- O_i near the a-Al2O3/a-InGa3Zn2O8 interface, 4.4 Å deep in a-InGa3Zn2O8 from interface 1, 1 In + 2 O bonded in charge state +2, 1 Ga + 1 In + 1 Zn bonded in charge state -2: HISS (remark: one site in one model; its depth differs with its charge; the same calculation in HSE06 missed its lab check) +2/+1 trap level above the valence band edge of amorphous InGa3Zn2O8 1.42 eV, +1/0 trap level above the valence band edge of amorphous InGa3Zn2O8 1.68 eV